Computed values

* Ru(Me-amd)2 adsorbed on Ru(10-15), Me-amd: N,N'-dimethylacetamidinate: rev-vdW-DF2 nearest-neighbour distance from adsorbate Ru to surface Ru 2.46 Å, minimum adsorbate–surface N–Ru distance 2.08 Å, minimum adsorbate–surface C–Ru distance 2.13 Å, r_max(C–N), adsorbate-internal bonds 1.48 Å, maximum C–C bond distance in the adsorbate 1.51 Å, r_max(Ru–N), adsorbate-internal bonds 2.14 Å